- ν-DyBO3 (P-1, No. 2): HSE06 electronic permittivity 3.26, refractive index 1.81, birefringence 0.113, reflectance below the gap 0.082, electronic polarisability 5.66 Å³ per formula unit
- rhombohedral Rb2TiTeO6 (R3, No. 146), evaluated at temperature T = 600 K: r2SCAN median speed (heat carriers along the worst direction) 1.6 km/s, median lifetime (heat carriers along the worst direction) 4.1 ps
- tetragonal Zr3Cu4Si6 (I4/mmm, No. 139): r2SCAN mean phonon frequency (Zr) 178 cm-1, mean phonon frequency (Cu) 175 cm-1, mean phonon frequency (Si) 301 cm-1
- orthorhombic CaZn (Cmcm, No. 63): r2SCAN highest phonon frequency 184 cm-1, mean phonon frequency 122 cm-1, Debye temperature of the mean phonon frequency 234 K, widest phonon gap 0 cm-1, zero point energy 22.7 meV/atom, isochoric specific heat at 298 K 0.458 J/(g K)
- 1T-ZrS2 (P-3m1), at 300 K: r²SCAN+rVV10 cubic forces at classical thermal displacements percent of harmonic 17, four phonon percent of heat carrying phonons scattering 6, tunnelling percent of conductivity 1
- rhombohedral AgPF6 (R-3, No. 148): r2SCAN (remark: without LO-TO splitting) highest zone-center phonon 800 cm⁻¹
- triclinic CuRuF6 (P-1, No. 2), evaluated at temperature T = 600 K: r2SCAN frequency below which heat is carried (50%) 61 cm-1, frequency below which heat is carried (90%) 208 cm-1
- Li3AuO3 (P42/mnm): r2SCAN mean phonon frequency (Li) 422 cm-1, mean phonon frequency (Au) 144 cm-1, mean phonon frequency (O) 436 cm-1
- SrCa(O2)2 (C2/m): r2SCAN (remark: without LO-TO splitting) highest zone-center phonon 926 cm⁻¹
- tetragonal Cs2KNiF6 (I4/mmm, No. 139): r²SCAN+U and HSE06 static dielectric constant 6.1
- tetragonal InGe2TaO8 (I-4m2, No. 119): r2SCAN rms displacement along one axis (O, 0 K) 5.5 pm, rms displacement along one axis (O, 300 K) 7.9 pm, rms displacement along one axis (Ge, 0 K) 3.3 pm, rms displacement along one axis (Ge, 300 K) 5.6 pm, rms displacement along one axis (In, 0 K) 3.1 pm, rms displacement along one axis (In, 300 K) 6.0 pm
- orthorhombic Mg2ZnSe2S (Cmc2_1, No. 36): r2SCAN (remark: signs depend on the cell's orientation) piezoelectric stress coefficient (e15) 0.13 C/m², piezoelectric stress coefficient (e24) 0.12 C/m², piezoelectric stress coefficient (e31) 0.20 C/m², piezoelectric stress coefficient (e32) 0.20 C/m², piezoelectric stress coefficient (e33) -0.46 C/m²
- cubic TlPd3O4 (Fm-3m, No. 225), evaluated at temperature T = 600 K: r2SCAN cubic forces at classical thermal displacements percent of harmonic 20, four phonon percent of heat carrying phonons scattering 17, tunnelling percent of conductivity 5
- LiGe2N3 (Cmc21), holes: HSE06 with spin–orbit coupling highest power factor over relaxation time (300 K) 27 ×10¹⁰ W/(m K² s), highest power factor over relaxation time (600 K) 41 ×10¹⁰ W/(m K² s), highest power factor over relaxation time (900 K) 43 ×10¹⁰ W/(m K² s)
- orthorhombic Ca2MgP2 (Cmc2_1, No. 36): r2SCAN mean longitudinal polar phonon 40 meV
- triclinic ZnGa2SeS3 (P1, No. 1): r2SCAN refractive indices for light polarised (at θ = 89° from z and φ = −132° from x) 2.396, refractive indices for light polarised (at θ = 73° from z and φ = −42° from x) 2.403, refractive indices for light polarised (at θ = 17° from z and φ = 136° from x) 2.427